PET-MAD-S 1.6 (machine-learned potential) gives the (010) surface of marcasite-type RuSb2 (Pnnm) (6.7 Å film) a surface formation energy of 1.20 J/m^2.
DFT-PBEsol gives the (001) surface plane of C54-TiSi2 (10.6 Å film) a surface formation energy of 2.14 J/m^2.
DFT-PBE predicts that the (110) surface plane of cubic BAs (8.5 Å film) (remark: doubtful: it includes the strain energy of another functional's geometry) has a surface formation energy of 1.49 J/m^2.
DFT (LDA) gives the (10-10) surface of NiAs-type CrSb (P63/mmc) (6.8 Å film) (remark: doubtful: it includes the strain energy of another functional's geometry) a surface formation energy of 1.28 J/m^2.
WC predicts that the (010) surface of β-TaNO (P21/c) (5.1 Å film) (remark: doubtful: it includes the strain energy of another functional's geometry) has a surface formation energy of 3.15 J/m^2.
DFT-PBE gives the (0001) surface of Cu3Ga (P63/mmc) (4.3 Å film) a surface formation energy of 1.02 J/m^2.
DFT-PBEsol predicts that the (010) surface plane of orthorhombic PdGe (5.4 Å film) has a surface formation energy of 1.31 J/m^2.
revPBE predicts that the (111) surface plane of cuprite-type Ag2O (5.4 Å film) has a surface formation energy of 0.46 J/m^2.
PET-OMat-S (machine-learned potential) gives the (11-20) surface plane of Ti3Pt3Ge2Si (P3m1) (6.3 Å film) a surface formation energy of 1.86 J/m^2.
DFT-r2SCAN predicts that the (111) surface plane of Cs2TaCl6 (Fm-3m) (6.1 Å film) (remark: doubtful: it includes the strain energy of another functional's geometry) has a surface formation energy of 0.09 J/m^2.
PBE+D3(BJ) predicts that the (11-20) surface plane of SnPbGe2 (R3m) (8.9 Å film) (remark: doubtful: it includes the strain energy of another functional's geometry) has a surface formation energy of 0.69 J/m^2.
DFT-PBEsol gives the (010) surface plane of ordered Sb2Se1.5Te1.5 (C2/m) (4.1 Å film) a surface formation energy of 0.23 J/m^2.
DFT-PBEsol gives the (100) surface plane of ordered In0.5Al0.5P (Pmn21) (4.0 Å film) a surface formation energy of 0.64 J/m^2.
DFT-PBEsol gives the (11-20) surface of Cu2ZrWO6 (R-3) (7.8 Å film) a surface formation energy of 1.00 J/m^2.
DFT-r2SCAN gives the (100) surface plane of Te2Se (C2) (14.4 Å film) (remark: doubtful: it includes the strain energy of another functional's geometry) a surface formation energy of 0.07 J/m^2.
DFT (LDA) predicts that the (100) surface of ScIn2N3 (Cmc21) (5.3 Å film) (remark: doubtful: it includes the strain energy of another functional's geometry) has a surface formation energy of 1.64 J/m^2.
PBE+D3(BJ) predicts that the (11-20) surface of BaSi2 (P6/mmm) (8.2 Å film) (remark: doubtful: it includes the strain energy of another functional's geometry) has a surface formation energy of 0.58 J/m^2.
MACE-MPA-0 (machine-learned potential) predicts that the (110) surface plane of inverse Heusler Mn2RuSi (F-43m) (8.1 Å film) has a surface formation energy of 2.04 J/m^2.
SevenNet-0 (machine-learned potential) gives the (11-20) surface plane of MnTe (P63/mmc) (8.1 Å film) a surface formation energy of 0.43 J/m^2.
revPBE predicts that the (11-20) surface plane of Sc2CSe (R-3m) (3.5 Å film) (remark: doubtful: it includes the strain energy of another functional's geometry) has a surface formation energy of 0.93 J/m^2.
DFT-PBE predicts that the (110) surface plane of MnCo2Pd (P4mm) (3.9 Å film) has a surface formation energy of 1.86 J/m^2.
DFT-PBE gives the (001) surface plane of MnP-type NiSi (Pnma) (5.5 Å film) (remark: doubtful: it includes the strain energy of another functional's geometry) a surface formation energy of 1.88 J/m^2.
DFT-PBEsol gives the (10-10) surface of CoFe (R-3m) (5.7 Å film) a surface formation energy of 2.76 J/m^2.
DFT-PBE gives the (010) surface plane of ZrGeSi (Fdd2) (9.1 Å film) a surface formation energy of 1.55 J/m^2.
MACE-MPA-0 (machine-learned potential) gives the (0001) surface of δ-Ni2Al3 (P-3m1) (14.8 Å film) a surface formation energy of 1.75 J/m^2.
DFT (LDA) gives the (11-20) surface plane of TiCu (P-6m2) (5.3 Å film) (remark: doubtful: it includes the strain energy of another functional's geometry) a surface formation energy of 2.15 J/m^2.
SevenNet-l3i5 (machine-learned potential) predicts that the (010) surface of orthorhombic NiGe (Pnma) (3.5 Å film) has a surface formation energy of 0.76 J/m^2.
DFT-PBE gives the (11-20) surface plane of trigonal Mg3Bi2 (7.0 Å film) a surface formation energy of 0.52 J/m^2.
DFT-r2SCAN predicts that the (11-20) surface of Zn4S3Se (P3m1) (7.7 Å film) has a surface formation energy of 0.44 J/m^2.
DFT-PBE predicts that the (100) surface plane of Au2Cu2InSn (I4mm) (8.0 Å film) (remark: doubtful: it includes the strain energy of another functional's geometry) has a surface formation energy of 0.76 J/m^2.
DFT (LDA) gives the (11-20) surface plane of BaSn5 (P6/mmm) (10.7 Å film) (remark: doubtful: it includes the strain energy of another functional's geometry) a surface formation energy of 0.57 J/m^2.
PBEsol+U predicts that the (001) surface plane of MgHfTiO5 (C2/m) (10.1 Å film) (remark: doubtful: it includes the strain energy of another functional's geometry) has a surface formation energy of 1.81 J/m^2.